Compound & Symmetry & System & Method & Remark & E$_{surf}$ [J m⁻²] \\
\hline
(10$\bar{1}$0)-oriented Ti$_{6}$Bi$_{2}$P surface & P$\bar{6}$2m & 18.8 Å thick layer & PBEsol & - & 1.2 \\
(010)-oriented Sc$_{5}$MoN$_{6}$ surface & C2/m & 14.0 Å thick layer & r²SCAN+SOC & doubtful: it includes the strain energy of another functional's geometry & 2.6 \\